Computed values

| Compound | Space group | System | Theory | Remark | Result | expt. |
|---|---|---|---|---|---|---|
| VFe<sub>2</sub>Co | P4/mmm | +0.75% strain applied along the [100] axis | DFT (LDA) | doubtful | net magnetization 1.07 μB per atom | - |
| Nb<sub>3</sub>CrN<sub>4</sub> | Imm2 | - | RPBE | - | density of states at the Fermi level 0.371 states/eV per atom | - |
| ScLaO<sub>3</sub> | R32 | - | DFT (r2SCAN) | doubtful: it includes the strain energy of another functional's geometry | formation energy per atom -3.70 eV/atom | - |
| gold (Au) | - | - | DFT-PBEsol | - | ρ 19.25 g/cm³; average nearest-neighbor distance ⟨d<sub>NN</sub>⟩ 2.885 angstrom; unit-cell parameter a 4.081 angstrom; mean distance d<sub>avg</sub> of the 12 nearest atoms from the Au site 2.885 angstrom | density 19280 kg/m³, or 19.28 g/cm³ (bulk), a = 4.079 Å (fcc, 298 K, X-ray diffraction) |
| BaCa<sub>2</sub>Ti<sub>3</sub>O<sub>9</sub> | Cmmm | - | rigid-ion Morse (force field) | - | mean atomic volume 11.9 A^3/atom | - |
| InAl<sub>5</sub>N<sub>6</sub> | P3m1 | - | PBE+D3(BJ) | - | calculated energy gap 1.48 eV | - |
| In3GaP4 | P-4m2 | -1.6% biaxial strain in the (001) plane | MACE-MPA-0+D3(BJ) (machine-learned potential) | - | elastic strain energy 3.784 meV per atom; average of the two in-plane principal stresses (tension taken as positive) -1.593 GPa | - |
| SrCeAlO<sub>4</sub> | I4mm | - | DFT-PBEsol | without LO-TO splitting | maximum zone-center phonon frequency (no LO-TO splitting) 714 cm⁻¹ | - |
| La<sub>2</sub>PbZrO<sub>6</sub> | R-3 | - | r2SCAN+rVV10 | - | directionally averaged hole effective mass (harmonic mean) 0.873 m_0 | - |
| WSSe | - | sheet, +3% uniaxial strain in its plane, at right angles to a shortest lattice vector | DFT-PBEsol | without LO-TO splitting | maximum zone-center phonon frequency (no LO-TO splitting) 404 cm⁻¹ | - |
| NbP | F-43m | - | DFT-PBEsol | - | electronic density of states near the Fermi level (within about 0.2 eV) 1.026 states/eV per atom; ⟨v<sub>F</sub>⟩ 2.947 10⁵ m/s; relative energy vs. the I41md polymorph 1084 meV per atom | - |
| Nb<sub>3</sub>TaO<sub>8</sub> | C222 | applied [100]–[001] shear of +1.5% | PET-MAD-S 1.6 (machine-learned potential) | - | elastic strain energy 1.819 meV per atom; τ 3.144 GPa | - |
| CaCdAsI | Pmm2 | in the unit cell of CaMgAsI | DFT-PBEsol | doubtful | directionally averaged hole effective mass (harmonic mean) 1.695 m_0 | - |
| Zn<sub>3</sub>Hg<sub>3</sub>S<sub>3</sub>TeSe<sub>2</sub> | P31m | - | DFT-PBEsol | doubtful: the gap is so narrow that the bands may be inverted | directionally averaged hole effective mass (harmonic mean) 0.084 m_0 | - |
| cupric sulfide (CuS) | Fm-3m | - | WC | doubtful: it includes the strain energy of another functional's geometry | relative energy vs. the P42/mmc polymorph 1.44 meV per atom | - |
| BaAl<sub>2</sub>ZrO<sub>6</sub> | P4/mmm | - | rigid-ion Morse (force field) | - | mean atomic volume 10.6 A^3/atom | - |